Simulation summary

An Y–N defect pair (Y<sub>Al</sub>–N<sub>i</sub>) in wurtzite aluminium nitride (P6<sub>3</sub>mc, No. 186) (charge +1, spin 1, about C1 symmetry, nucleus: N with 1 N at 1.25 Å, 2 Al at 1.88 to 1.95 Å and 1 Y at 2.39 Å, part of the defect, 1.25 Å from the atom with the most spin) was studied in r²SCAN on HSE06 geometries (remark: in a test radical the isotropic part was over 25% off the all-electron value), where its ¹⁴N isotropic hyperfine coupling constant equals 15.8 MHz and its axial part b of the ¹⁴N hyperfine interaction (A∥ = a<sub>iso</sub> + 2b) equals -9.53 MHz.